First-principles data

Crystal; System; Functional; Remark; Harmonic frequency ω [cm-1]
α-cristobalite SiO2(101) surface with 4.9 single silanol groups per nm²; "band of the bend of OH bonded to La and Si (the 2nd highest in wavenumber of 3 such; one mode per cell) at the reacting site before the step La-O-H* + Hf(NMe2)4 → La-O-Hf(NMe2)3* + HNMe2 (earlier: LaCp3 binds at O-H and loses Cp as CpH, then H2O replaces the grafted group's Cp with OH, releasing CpH (twice)), 1.6 nm² supercell"; r2SCAN+rVV10; "such values missed their lab check in r2SCAN+rVV10; other bonds also changed, which the equation doesn't show"; 973